Simulation summary

Task: estimate the PBE+D3(BJ) result for the point defect Si$_{Ga}$ in ordered In$_{0.5}$Ga$_{0.5}$Se$_{0.5}$Te$_{0.5}$ (P$\bar{6}$m2) (-0.5% biaxial strain in the (0001) plane (indexed on the ordered cell), 1 in 8).
Answer: substitution energy 1.52 eV

Q: What does PBE give for GaAl5As6 (P3m1)?
A: The lattice parameter along the a axis is 4.061 Å and the unit cell dimension c is 19.87 Å.